Task: estimate the PBEsol result for the O_N substitution in the TiN(001)/amorphous Al2O3/TiN(001) sandwich (electrode termination layer at interface 1, bonded to 1 Al and 5 Ti atoms, sheet density 8.6×10¹³/cm²) (remark: one site in one model; includes a wider rearrangement of the stack; only its sign was checked against measurements).
Answer: shift of the electron barrier (positive if the effective work function rises) -0.05 eV

Q: What does r²SCAN give for AlN (wurtzite), B content 8.33% of cation sites ((0001) film, biaxial strain ε = -3%, one quasi-random cation arrangement in an Al44B4N48 cell) (remark: not checked against measurements)?
A: The lattice constant a is 2.973 Å and the lattice constant c is 4.991 Å.

Q: What does transition-state theory on rev-vdW-DF2//r²SCAN+rVV10 give for the reaction [C4H7O]* + Mo(NtBu)2(NMe2)2 → NMe2* + [C4H7O]Mo(NtBu)2(NMe2)* (Mo(NtBu)2(NMe2)2 = bis(tert-butylimido)bis(dimethylamido)molybdenum) at a full inhibitor layer of butanal (bound by butanal → C4H7O* + ½ H2; 4.0 per nm²) on bare W(110) (1.48 nm² cell, gas at 10 Pa) (remark: not checked against measurements; a higher saddle may lie on the way; the product can fall back, so it assumes a further step that takes 1 s; the top may be a constrained point on the way into the layer; with estimated vibrations)?
A: The log10 of the net rate per site in s⁻¹, ignoring competing reactions (150 °C) is -45.7, the log10 of the net rate per site in s⁻¹, ignoring competing reactions (250 °C) is -38.2 and the log10 of the net rate per site in s⁻¹, ignoring competing reactions (350 °C) is -33.8.

Q: What does HSE06-D3(BJ)//r²SCAN+rVV10 give for bis(ethylcyclopentadienyl)ruthenium adsorbed on a full inhibitor layer of dichlorodimethylsilane (bound by SiMe2Cl2 + H* → SiC2H6Cl* + HCl; 2.8 per nm²) on a-SiO2 with an OH site density of 4.1 sites/nm² (1.45 nm² periodic slab model) (remark: not checked against measurements; one patch of a glass that a learned potential made; the slab has a lower form)?
A: The molecular adsorption energy (negative if bound) is -0.68 eV.

Task: estimate the detailed balance with unit sticking on rev-vdW-DF2 result for H2O on the Ni/Si-terminated NiSi(010) surface (b < a < c setting) (remark: this method missed its lab check on binding energies).
Answer: log10 of the desorption rate constant in s⁻¹ (200 °C) 9.9, log10 of the desorption rate constant in s⁻¹ (300 °C) 10.9 and log10 of the desorption rate constant in s⁻¹ (400 °C) 11.6

Q: What does r²SCAN give for the V_Ru–O complex in Ru2Al3 (space group I4/mmm) (O coordination: 5 Al, incl. E_f(V_Ru) vs. elemental Ru, O source: H2O, H2 released) (remark: not checked against measurements)?
A: The solution energy (without zero-point energy) is 1.30 eV and the solution energy (with zero-point energy) is 1.07 eV.

Q: What does PBEsol give for the perovskite modification of LaYO3 (stress-free Pnma crystal, a ≤ b ≤ c along the pseudocubic cell edges)?
A: The lattice constant a is 4.202 Å, the lattice constant b is 4.202 Å, the lattice constant c is 4.235 Å and the volume per formula unit is 74.71 Å³.

Task: estimate the PBEsol ΔSCF on r²SCAN+rVV10 geometries result for a Si atom (in H3NSi3; bonded to H and N, and to 2 Ru of the surface; one of 2 alike) of reacted trisilylamine (split into H6NSi3 (on Ru) and 3 × H (on Ru)) on bare (0001)-oriented ruthenium surface (surface coverage 0.99 nm⁻²) (remark: its lab check passed, but had no case like this; other products may be lower).
Answer: core-level Si 2p3/2 binding energy (from the Fermi level, calibrated to one measured line) 100.01 eV

Task: estimate the ωB97X-D3(BJ) result for the product complex of the gas-phase protolysis Al(N(CH3)2)3 + CH3OH → Al(N(CH3)2)2(CH3O) + HN(CH3)2 (singlet).
Answer: H-N distance (bond that the reaction forms) 1.02 Å and H-N Mayer bond order (bond that the reaction forms) 0.94

Task: estimate the r²SCAN result for an O atom (bonded to 3 In; 2.75 Å from the defect) at interstitial H (charge +1; as a hydroxyl; nearest metals In at 2.7 Å, In at 2.7 Å, In at 2.7 Å, In at 2.8 Å and In at 2.9 Å) in amorphous In2O3 (remark: such values missed their lab check; a learned potential made the glass).
Answer: quadrupole coupling C_Q of ¹⁷O 2.39 MHz and field-gradient asymmetry η 0.57

Q: What does PBEsol (partly with r²SCAN force constants) + T-matrix and Boltzmann transport give for hydrogen at an interstitial site in zinc-blende AlSb (charge state -1, free-carrier scattering neglected) (remark: the same calculation in r2SCAN missed its lab check on dopants that give free carriers; the defect's scattering is probably a little low)?
A: The lattice thermal conductivity at 300 K (1e17 defects/cm³) is 40.7 W/(m K), the lattice thermal conductivity at 300 K (1e18 defects/cm³) is 40.3 W/(m K), the lattice thermal conductivity at 300 K (1e19 defects/cm³) is 36.7 W/(m K), the lattice thermal conductivity at 300 K (1e20 defects/cm³) is 23.4 W/(m K) and the lattice thermal conductivity at 300 K (1e21 defects/cm³) is 9.90 W/(m K).

Task: estimate the r²SCAN+rVV10 result for a 5-atom Ir cluster on bare β-Si3N4(0001) (most stable horizontal arrangement) (remark: the surface is metastable, as it has a lower form; the flat form isn't level).
Answer: shortest Ir-Ir distance within the cluster 2.38 Å, shortest distance to a surface N atom 1.93 Å, net Bader charge on the cluster -0.63 e, net Hirshfeld spin moment on the cluster 1.0 μB and adhesion energy against the free cluster frozen in this shape (positive if bound) 20.24 eV

Q: What does HSE06 (relaxed in HSE06) + transition-state theory with r²SCAN prefactors give for an O vacancy holding two H in amorphous In-Ga-Zn oxide (In:Ga:Zn = 2:1:1) (averaged over sites) (remark: a learned potential made the glass; not checked against measurements; a larger cell would probably lower r2SCAN's barrier at some sites)?
A: The log10 of the lowest-barrier hop's rate per second (charge 0, from two H on metals to H2, at 100 °C) is -4.2, the log10 of the lowest-barrier hop's rate per second (charge 0, from two H on metals to H2, at 250 °C) is 0.9 and the log10 of the lowest-barrier hop's rate per second (charge 0, from two H on metals to H2, at 400 °C) is 3.7.

Q: What does PBEsol ΔSCF on r²SCAN+rVV10 geometries give for an O atom (bonded to Mo, and to Hf of the surface) of intact adsorbed MoO2Cl2 on fluorinated monoclinic HfO2(-111), with 18.3 F per nm² (coverage 0.76 per nm²) (remark: its lab check passed, but had no case like this; the surface is metastable, as it has a lower form; a bond of the surface opens)?
A: The core-level O 1s binding energy (from the vacuum level of the adsorbate-free surface, calibrated to one measured line) is 538.19 eV and the core-level O 1s binding-energy shift (relative to the substrate's own line) is 0.36 eV.

Q: What does rev-vdW-DF2 give for SiH3OCH(CH3)2 adsorbed on Si-terminated C54-TiSi2(111) (remark: this method missed its lab check)?
A: The adsorption energy (negative if bound) is -0.71 eV and the formation energy (against CH4(g), H2O(g), SiH4(g) and H2(g)) is 0.73 eV.

Task: estimate the HSE06 result for an O vacancy with added N near the interface of amorphous SiO2 on amorphous InGaZnO4 (model 2) (6.6 Å into the amorphous InGaZnO4 from interface 1) (remark: one site in one model; a nearby site is lower; a lower state of another sort isn't counted; a lower structure may be missing; includes a wider rearrangement of the stack; an unsure charge correction; not checked against measurements).
Answer: passivation reaction energy (negative if exothermic) exchanging atoms with N2 molecules (Fermi level at mid-gap of amorphous InGaZnO4) -0.34 eV and passivation reaction energy (negative if exothermic) from NH3, releasing 3/2 H2 (Fermi level at mid-gap of amorphous InGaZnO4) 0.78 eV

Task: estimate the transition-state theory on r²SCAN+rVV10 result for 3-hexyne adsorbed on OH-covered wurtzite CoO(0001) (5.7 bridging OH/nm²) as a model for the native oxide on Co (10 Pa gas pressure, 1.40 nm² cell) (remark: not checked against measurements).
Answer: log10 of the equilibrium fractional coverage by the intact molecule, ignoring reactions (250 °C) -6.1

Q: What does HSE06 on r²SCAN+rVV10 geometries give for zincblende Al0.75Sc0.25N with 18.8% Zr and 6.25% charge-compensating vacancies on the cation sublattice (fully relaxed Al24Sc12Zr9N48 supercell, one special quasi-random structure) (remark: this method missed its lab check)?
A: The calculated band gap (counting any defect levels) is 2.55 eV.

Task: estimate the LDA result for Hf0.5Zr0.5O2 in the monoclinic P21/c phase with cation-site fractions of 12.5% Al and 6.25% Ti and a compensating O-site vacancy fraction of 3.12% (fully relaxed Hf13Zr13Al4Ti2O62 supercell, one special quasi-random structure) (remark: not checked against measurements).
Answer: mean optical permittivity 5.01

Q: What does harmonic transition-state theory on RPBE//rev-vdW-DF2 give for Si2H6* + Br* → SiH3SiH2* + HBr* on Si-terminated NbSi2(10-12)?
A: The log10 of the forward rate constant in s⁻¹ (200 °C, per site at unit coverages) is -1.0, the log10 of the forward rate constant in s⁻¹ (300 °C, per site at unit coverages) is 1.6, the log10 of the forward rate constant in s⁻¹ (400 °C, per site at unit coverages) is 3.5 and the log10 of the backward rate constant in s⁻¹ (300 °C, per site at unit coverages) is 7.4.

Q: What does ωB97M-V/SMD//B3LYP-D4 give for the fourth transition state in the aqueous cleavage of the Si-O bond of Si(OH)3-OGa(OH)2(H2O) (a cluster model of a silicate of Ga) by HF with H3O⁺ (3 further explicit waters, etchant at 1 mol/L, its parts already together, associative path; at this point: H transfer)?
A: The Si-O Wiberg bond order (bond to the leaving group) is 0.45, the intrinsic atomic orbital charge on the central Si is 1.94 e and the intrinsic atomic orbital charge on the leaving O is -0.83 e.

Q: What does transition-state theory on r²SCAN+rVV10 give for the reaction SiMe2(NMe2)2 → SiMe2(NMe2)* + NMe2* (SiMe2(NMe2)2 = bis(dimethylamino)dimethylsilane) on bare TiN(100) (1.16 nm² cell, gas at 10 Pa) (remark: this method missed its lab check on sticking probabilities)?
A: The Arrhenius activation energy of the reaction from the adsorbed state (250 °C) is 0.95 eV, the log10 of the prefactor of the reaction from the adsorbed state in s⁻¹ (250 °C) is 11.1, the log10 of the rate constant of the reaction from the adsorbed state in s⁻¹ (250 °C) is 1.9, the log10 of the reverse rate constant in s⁻¹ (250 °C) is -0.4 and the log10 of the forward rate per site in s⁻¹, ignoring the reverse reaction (250 °C) is -1.6.

Task: estimate the r²SCAN on r²SCAN+rVV10 geometries result for reacted W(CO)6 (split into C5O5W (on Co and Si) and CO (on Co)) on pristine CoSi2(111) terminated by a complete Si–Co–Si triple layer (surface coverage 0.91 nm⁻²) (remark: other products may be lower).
Answer: work function with the adsorbate 5.38 eV

Q: What does r²SCAN+rVV10 give for a shorted capacitor of wurtzite Al0.67Sc0.33N (0001) on Pt(111) and under Ti-ended TiN(111) (8 cation planes thick, ordered alloy with zigzag chains of the rarer cation, fcc Pt and rock-salt TiN strained to fit the film, abrupt single-domain model, at the bottom electrode) (remark: this method missed its lab check; the top electrode is strained by up to 5.6%; includes any change in the interface's bonding)?
A: The change in the electron barrier on polarization switching (pointing away from the electrode minus toward it) is -0.37 eV, the change in the electron barrier on polarization switching (pointing away from the electrode minus toward it, scaled to a thick film) is -0.35 eV and the effective screening length is -0.014 Å.

Q: What does transition-state theory on r²SCAN+rVV10 give for the reaction [C2H3O2]* + MoO2Cl2 → Cl* + [C2H3O2]MoO2Cl* at a full inhibitor layer of acetic acid (bound by AcOH + OH* → C2H3O2* + H2O; 4.5 per nm²), less one molecule per cell, on hydroxylated m-ZrO2(-111) with 4.5 bridging OH/nm² (10 Pa gas pressure, 1.33 nm² cell) (remark: not checked against measurements; from a constrained structure, not a true saddle; the constraint may raise the top; with estimated vibrations)?
A: The log10 of the prefactor of the reaction from the adsorbed state in s⁻¹ (400 °C) is 13.2 and the log10 of the rate constant of the reaction from the adsorbed state in s⁻¹ (400 °C) is -1.3.

Task: estimate the r²SCAN+rVV10//rev-vdW-DF2 result for the reaction MoOBr* → MoO* + Br* on Mo(321) (remark: the same calculation in rev-vdW-DF2 missed its lab check).
Answer: activation barrier from the adsorbed reactant 0.02 eV

Q: What does r²SCAN with semicore states give for an O atom (bonded to 1 In, 1 Ga and 2 Zn at 1.89 to 2.42 Å) in reduced-density amorphous InGaZnO4 (ρ = 5.53 g cm⁻³) (quenched sample no. 1, free of defects) (remark: such values missed their lab check; a learned potential made the glass)?
A: The quadrupole coupling C_Q of ¹⁷O is -3.09 MHz.

Q: What does r²SCAN give for In-doped layered hexagonal Al0.83Sc0.17N (8.33% of cation sites, layers held flat) (fully relaxed Al36Sc8In4N48 supercell, one special quasi-random structure) (remark: not checked against measurements)?
A: The energy relative to the wurtzite phase is 193.6 meV per formula unit.

Q: What does rev-vdW-DF2//r²SCAN+rVV10 give for the reaction AcOH → OAc* + H* (by O-H scission; AcOH = acetic acid) on Co (0001), bare (0.84 nm² periodic slab model) (remark: r2SCAN+rVV10 missed its lab check on barriers)?
A: The activation barrier (from the adsorbed state) is 0.47 eV and the transition-state energy (relative to the separated reactants) is -0.25 eV.

Task: estimate the B2GP-PLYP-D3(BJ)//ωB97X-D3(BJ) result for dissociative attachment (e + VO → V⁻ + O, gas phase) (remark: not checked against measurements).
Answer: thermochemical threshold energy at 0 K 6.11 eV

Task: estimate the r²SCAN ΔSCF on r²SCAN+rVV10 geometries result for a C atom (bonded to 3 H and N; one of 2 alike) of intact adsorbed HNMe2 on MgO(100) (clean surface) (surface coverage 0.71 nm⁻²).
Answer: core-level C 1s binding energy (from the vacuum level of the adsorbate-free surface, calibrated to one measured line) 290.91 eV

Task: estimate the PBEsol + harmonic transition-state theory on rescaled r²SCAN geometries and vibrations result for diffusion of interstitial oxygen in TiB2 (space group P6/mmm) (along [001], the slowest diffusion direction) (remark: not checked against measurements; most of the impurity would be trapped at vacancies, so a measured diffusivity would be lower).
Answer: log10 of the diffusivity in m²/s (100 °C) -20.5, log10 of the diffusivity in m²/s (400 °C) -13.9, log10 of the diffusivity in m²/s (800 °C) -10.8, activation energy of diffusion (Arrhenius slope at 400 °C) 1.11 eV and log10 of the diffusion prefactor D0 in m²/s (400 °C) -5.6